According to PET-OMat-S (machine-learned potential), full-Heusler MnCo2Si (+1% isotropic strain within the (001) plane) (remark: without LO-TO splitting) has a highest zone-center phonon frequency of 301 cm⁻¹.
At the HSE06 level, MgZnS2 (space group R3m, no. 160) (-3% isotropic strain within the (0001) plane) shows a calculated band gap of 3.74 eV.
According to r2SCAN, MgZr (space group P-3m1, no. 164) has a density of states within about 0.2 eV of the Fermi level of 0.630 states/eV per atom, a Drude plasma energy (mean over directions) of 3.490 eV, a Drude plasma energy (in the basal plane) of 3.705 eV, a Drude plasma energy (along c) of 3.012 eV, a resistivity times mean free path, ρλ (mean over directions) of 20.05 10⁻¹⁶ Ω m² and a resistivity times mean free path, ρλ (in the basal plane) of 17.16 10⁻¹⁶ Ω m².
According to PET-OMat-S (machine-learned potential), ZrTiNSe (space group R3m, no. 160) has a lowest optical phonon at the zone centre (negative if imaginary) of 163.1 cm⁻¹.